DFT results

Q: What does DFT-LDA give for the anatase polymorph of TiO2 with substitution of 1 Ti by Bi and 1 O by F in every 16 formula units (lowest arrangement found, stress-free) (remark: the same calculation in r2SCAN+rVV10 missed its lab check; the rutile cell can't hold a distortion that may lower it; these methods wrongly put other TiO2 phases below rutile)?
A: The total energy referenced to the rutile polymorph is -31.6 meV per formula unit.

Task: estimate the HSE06 on r2SCAN+rVV10 geometries result for the anatase polymorph of TiO2 with substitution of 1 Ti by Gd and 1 O by F in every 16 formula units (lowest arrangement found, stress-free) (remark: the same calculation in r2SCAN+rVV10 missed its lab check; the rutile cell can't hold a distortion that may lower it; the frozen 4f shell biases this method; these methods wrongly put other TiO2 phases below rutile).
Answer: total energy referenced to the rutile polymorph -103.0 meV per formula unit

Q: What does HSE06 on r2SCAN+rVV10 geometries give for Bi/Ta co-substituted anatase TiO2 with 1 Bi and 1 Ta on the Ti sublattice per 16 f.u. (lowest arrangement found, stress-free) (remark: the same calculation in r2SCAN+rVV10 missed its lab check; the rutile cell can't hold a distortion that may lower it; these methods wrongly put other TiO2 phases below rutile)?
A: The total energy referenced to the rutile polymorph is -78.3 meV per formula unit.

Q: What does r2SCAN+rVV10 give for anatase TiO2 with 2 In for Ti and 1 Mo for Ti in 16 formula units (lowest arrangement found, stress-free) (remark: this method missed its lab check; the rutile cell can't hold a distortion that may lower it; these methods wrongly put other TiO2 phases below rutile)?
A: The total energy referenced to the rutile polymorph is 28.6 meV per formula unit.

Task: estimate the HSE06 on r2SCAN+rVV10 geometries result for TiO2:In,W (α-PbO2 type, 2 In_Ti + 1 W_Ti per 16 f.u.) (lowest arrangement found, stress-free) (remark: the same calculation in r2SCAN+rVV10 missed its lab check; the rutile cell can't hold a distortion that may lower it; these methods wrongly put other TiO2 phases below rutile; the α-PbO2-type cell's phonons weren't tested).
Answer: total energy referenced to the rutile polymorph -30.7 meV per formula unit